Calculated properties

| Formula | Case | Method | Remark | Result |
|---|---|---|---|---|
| reaction Ni(cyclo[CCHCHCHCH])(CH2CHCH2)* → Ni(CH2CHCH2)* + cyclo[CCHCHCHCH]* on Ni/Si-terminated NiSi(010) (axes b < a < c) | - | r2SCAN+rVV10//rev-vdW-DF2 | the same calculation in rev-vdW-DF2 missed its lab check; an adsorbate's ring lies on the surface, and has nearly left its metal | activation barrier from the adsorbed reactant 0.38 eV |
| AlH(CH3)2* → AlH(CH3)* + CH3* step on a mixed Al/Sc-terminated Al3Sc(111) slab carrying 2.5 co-adsorbed acac per nm² | 2.03 nm² cell, acac: acetylacetonate | optB88-vdW//rev-vdW-DF2 | the same calculation in rev-vdW-DF2 missed its lab check on clean surfaces' barriers | activation barrier from the adsorbed reactant 0.39 eV; reverse activation barrier from the separately adsorbed products 0.93 eV; energy of the transition state relative to the gas-phase reactant -1.06 eV |
| the reaction Ir(CH2CHCHCH2)(Cp)* → Ir(CH2CHCCH2)(Cp)* + H* on Ir(211) precovered with 1.6 (Cp) per nm² | 1.82 nm² cell | rev-vdW-DF2 | this method missed its lab check on clean surfaces' barriers | activation barrier from the adsorbed reactant 0.88 eV; energy of the transition state relative to the gas-phase reactant -2.92 eV |
| SiClN(CH3)2* → N(CH3)2* + SiCl* on the Sc/Si-terminated ScSi(010) surface (lattice parameters c < a < b) | - | RPBE//rev-vdW-DF2 | further bonds break past the saddle | activation barrier from the adsorbed reactant 0.54 eV |
| the reaction cyclo[CH(SiCl3)CHCHCHCH]* → cyclo[CH(SiCl2)CHCHCHCH]* + Cl* on Si-terminated HfSi(210) (axes b < c < a) | - | optB88-vdW//rev-vdW-DF2 | the same calculation in rev-vdW-DF2 missed its lab check | activation barrier from the adsorbed reactant 0.43 eV; energy of the transition state relative to the gas-phase reactant -0.83 eV |
| Al(C2H5)2(Cp)* ⟶ Al(C2H5)2* + (Cp)* on Al/Ru-terminated RuAl (110) | - | RPBE//rev-vdW-DF2 | an adsorbate's ring lies on the surface, and has nearly left its metal | activation barrier from the adsorbed reactant 0.09 eV |
| reaction HfCpNCl2* → HfNCl2* + (Cp)* on Hf/N-terminated HfN(100) | - | RPBE//rev-vdW-DF2 | the saddle is mainly another motion than the bond's breaking | activation barrier from the adsorbed reactant 1.57 eV |
| the reaction AlH(N(CH3)2)* → AlH* + N(CH3)2* on Al/Cu-terminated θ-CuAl2(101) | - | RPBE//rev-vdW-DF2 | - | activation barrier from the adsorbed reactant 1.00 eV |
| the reaction Si3H8* → SiH3SiHSiH3* + H* on Si-terminated MnP-type RhSi(011) (axes b < a < c) precovered with 10.1 F per nm² | 1.58 nm² cell | optB88-vdW//rev-vdW-DF2 | the same calculation in rev-vdW-DF2 missed its lab check on clean surfaces' barriers; the surface itself rearranges; the layer rearranges into a lower form than its reference; the layer has a lower arrangement that the search missed; counts from the reactant's rearranged layer; the top may be too high, as its layer is in a higher form than the reactant's; may include a further rebuilding of the surface; DFT didn't follow the whole path | activation barrier from the adsorbed reactant 0.37 eV |
| reaction Ru(C2H5)Cp(CO)2* → Ru(C2H5)(CO)2* + (Cp)* on Ru(10-11) | - | optB88-vdW//rev-vdW-DF2 | the same calculation in rev-vdW-DF2 missed its lab check; DFT didn't follow the whole path | activation barrier from the adsorbed reactant 0.24 eV; energy of the transition state relative to the gas-phase reactant -3.04 eV |
| AlH2* → AlH* + H* on the Al-terminated Ni2Al3(10-11) surface | - | r2SCAN+rVV10//rev-vdW-DF2 | the same calculation in rev-vdW-DF2 missed its lab check | activation barrier from the adsorbed reactant 0.28 eV |
| the reaction SiH2OH* → SiH2* + OH* on Si-terminated Mo5Si3(110) | - | r2SCAN+rVV10//rev-vdW-DF2 | the same calculation in rev-vdW-DF2 missed its lab check | activation barrier from the adsorbed reactant 0.96 eV |